* B2 Co1 Fe2 Mn1 (space group Cm, no. 8), -0.8% biaxial strain in the (001) plane: DFT (PBE) d<sub>max</sub> from B to its first coordination shell 2.171 Å, relative change in the (001) interplanar spacing 0.560 %
* Mo1 O6 W1 (space group P2<sub>1</sub>, no. 4), +3% uniaxial strain along [100]: DFT (PBEsol) d<sub>max</sub> from O to its first coordination shell 1.998 Å, mean transverse strain ε<sub>trans</sub> -0.998 %